Calculated properties

r2SCAN on HSE06 geometries run on rutile (TiO2), silver substitutional on titanium (AgTi), charge 0, spin 1/2, about D2h symmetry, nucleus: Ti with 6 O at 1.92 to 2.02 Å, 2.97 Å from the atom with the most spin, mean of 2 alike (remark: hardly checked against measurements for such a metal; this charge is never the stable one; in a test radical the isotropic part was over 25% off the all-electron value) finished: A_iso(⁴⁷Ti) = 0.56 MHz, ⁴⁷Ti anisotropic hyperfine coupling b (A∥ = a + 2b) = 0.23 MHz
r²SCAN run on missing O atom near the interface of a HfO2 film on GaN(0001), 3.9 Å into the amorphous HfO2 from interface 2, the N face, (000-1), of GaN against HfO2, at a site bonded to 4 Hf (remark: one site in one model; shallow levels aren't counted; the defect moves or rebonds away from this site; a lower structure may be missing) finished: stable charge state across the GaN band gap = 2 e
r2SCAN molecular dynamics run on Si0.5Ge0.5(100)(2×1) with one H at each end of every dimer, after taking up 3.3 × 10¹⁴ HF/cm², recoil ejection of GeHSiF3 from the surface, kick along the outward normal to the group GeHSiF3 as a whole, which has 2 Ge-Ge bonds to the surface and whose Ge lies 3.13 Å below the highest atom, 1.22 nm² cell at 0 K, one trajectory after a recoil of 6.279 eV finished: restoring force on the GeHSiF3 group at t = 316.3 fs = 0.09 eV/Å
r2SCAN+rVV10 run on OH-terminated α-cristobalite SiO2(101) with 4.9 single Si-OH groups per nm², gain peak (mostly the bend of OH bonded to Si and Sn) in the infrared difference spectrum (after less before, reacting groups only, field normal to the surface, 20 cm-1 line width) of the step Sn-O-H* + HfCl4 → Sn-O-HfCl3* + HCl (earlier: SnCl4 binds at O-H and loses Cl as HCl, then H2O replaces the grafted group's Cl with OH, releasing HCl (three times)), 1.6 nm² cell (remark: such values missed their lab check in r2SCAN+rVV10; the product may have lower forms) finished: vibrational frequency in the harmonic approximation = 1138 cm-1
rev-vdW-DF2//r2SCAN+rVV10 run on F-Si(100) surface (2×1, 1 F on each dimer atom), etch step (*Si)2(*SiF)Si• + SF4(g) → (*Si)2(*SiF)SiF + SF3(g) (the dangling bond taking F from SF4), 1.18 nm² cell (remark: r2SCAN+rVV10 missed its lab check on barriers; a structure isn't fully relaxed; semilocal DFT tends to lower or remove radicals' barriers) finished: maximum energy increase from any state to any later state along the reaction path, counting desorption = 0.35 eV
r²SCAN run on α-Al2O3 [R-3c], C on Al's site next to F on O's site, charge +3, C1 symmetry, atom: the defect's C, with 3 O as neighbours finished: Einstein frequency along the stiffest axis (all other atoms fixed) = 1234 cm-1, second-highest vibrational wavenumber from the single-atom partial Hessian (all other atoms frozen) = 1222 cm-1, lowest principal Einstein frequency of the atom with the rest of the lattice held fixed = 738 cm-1
r2SCAN+rVV10//rev-vdW-DF2 run on the reaction Ru(cymene)(tmm)* → Ru(tmm)* + cymene* on Ru(0001) precovered with 5.0 H per nm², 1.59 nm² cell, cymene: p-cymene, tmm: trimethylenemethane (remark: the same calculation in rev-vdW-DF2 missed its lab check on clean surfaces' barriers; the search may have missed a lower arrangement of the layer; the saddle is mainly another motion than the bond's breaking; the clean surface's value is doubtful) finished: transition-state energy relative to that on the clean surface, both referenced to the gas phase = 0.20 eV
optB88-vdW//rev-vdW-DF2 run on surface reaction CH3C(CH2)(CH3)N_ads → CH3C(CH2)CH3_ads + N_ads on Mo(110) with 23.2 × 10¹⁴ cm⁻² of preadsorbed B, 1.12 nm² cell (remark: not checked against measurements) finished: ΔE of reaction with adsorbates at infinite separation = -0.28 eV
LDA run on Y-substituted m-phase Hf0.75Zr0.25O2 (P21/c) with an Y cation fraction of 12.5% and a compensating O-vacancy fraction of 3.12%, stress-free, one quasi-random Hf21Zr7Y4O62 cell (remark: not checked against measurements) finished: energy relative to the polar orthorhombic Pca2_1 phase = -17.2 meV per formula unit
rev-vdW-DF2 run on reaction Al(acac)(CH3)2* → Al(acac)(CH3)* + CH3* on Al/Ru-terminated RuAl(110), acac: acetylacetonate (remark: this method missed its lab check) finished: energy barrier for the surface reaction from the adsorbed initial state = 0.04 eV, apparent activation barrier, referenced to the gas-phase reactant = -2.37 eV
HSE run on rock-salt PbSe [Fm-3m], Mn on Pb's site (remark: this method missed its lab check) finished: only stable charge state q = 0.00 e
r2SCAN on HSE06 geometries run on ferroelectric orthorhombic HfO2, fluorine-magnesium pair (FO–MgHf), charge 0, spin 1/2, on the O site with 3 Hf at a mean 2.10 Å, about C1 symmetry, nucleus: Hf with 7 O at 2.02 to 2.24 Å, 2.24 Å from the atom with the most spin (remark: this charge is never the stable one; the electron may be partly the host's own) finished: spin density integrated over the atom's Voronoi cell = -0.010 electrons